Simulation summary

## V_O near the GeO$_{2}$/Ge(001) interface, 0.6 Å into the amorphous GeO2 from interface 1, total charge 0, reaction: among the atoms of Ge-Ge + HCl, a step that breaks Ge-Ge and O-H and forms Ge-Cl, Ge-O, Ge-H and Ge-O
DFT-r2SCAN results
remark: one path at one site in one model; a more direct path may be much lower; may include a change elsewhere in the stack; only H's modes are counted, with one too many at the saddle; not checked against measurements
change in forward barrier height due to zero-point energy, for hydrogen: -0.158 eV
ZPE correction to the forward barrier (D): -0.112 eV
zero-point vibrational energy correction to the reverse activation barrier, ordinary hydrogen (¹H): -0.108 eV
zero-point energy correction to the reverse barrier for deuterium: -0.077 eV
zero-point energy correction to the reaction energy, with hydrogen: -0.050 eV
ZPE correction to the reaction energy (D): -0.035 eV

## near-interfacial V_O center in the SiO$_{2}$ (amorphous)/β-Ga$_{2}$O$_{3}$($\bar{2}$01) stack, 2.9 Å into the β-Ga2O3 from interface 1, total charge 0, reaction: the O vacancy + H2 → 2 H on its cations
DFT-r2SCAN results
remark: one path at one site in one model; only H's modes are counted, with one too many at the saddle; not checked against measurements
change in forward barrier height due to zero-point energy, for hydrogen: -0.042 eV
ZPE correction to the forward barrier (D): -0.030 eV
zero-point vibrational energy correction to the reverse activation barrier, ordinary hydrogen (¹H): -0.043 eV
zero-point energy correction to the reverse barrier for deuterium: -0.031 eV
zero-point energy correction to the reaction energy, with hydrogen: 0.001 eV
ZPE correction to the reaction energy (D): 0.001 eV

## SiO$_{2}$/Si(001) (model 3), Si dangling bond (backed by three Si, a model of the Pb1 centre) near the interface, 1.0 Å into the Si from interface 1, total charge 0, reaction: Si-H → H in one of that atom's back bonds
DFT-r2SCAN results
remark: one path at one site in one model; only H's modes are counted, with one too many at the saddle; the same calculation in HSE06 missed its lab check
change in forward barrier height due to zero-point energy, for hydrogen: -0.018 eV
ZPE correction to the forward barrier (D): -0.013 eV
zero-point vibrational energy correction to the reverse activation barrier, ordinary hydrogen (¹H): -0.009 eV
zero-point energy correction to the reverse barrier for deuterium: -0.006 eV
zero-point energy correction to the reaction energy, with hydrogen: -0.009 eV
ZPE correction to the reaction energy (D): -0.006 eV

## ordinary near-interface O atom in the HfO$_{2}$/Si(001) system, 0.3 Å into the amorphous HfO2 from interface 1, the upper (001) face of Si against HfO2, total charge +1, reaction: H in a bond of the channel → H on the interface's O
DFT-r2SCAN results
remark: one path at one site in one model; more than one step, with one saddle converged; only H's modes are counted; not checked against measurements
change in forward barrier height due to zero-point energy, for hydrogen: -0.088 eV
ZPE correction to the forward barrier (D): -0.062 eV
zero-point vibrational energy correction to the reverse activation barrier, ordinary hydrogen (¹H): -0.207 eV
zero-point energy correction to the reverse barrier for deuterium: -0.146 eV
zero-point energy correction to the reaction energy, with hydrogen: 0.119 eV
ZPE correction to the reaction energy (D): 0.084 eV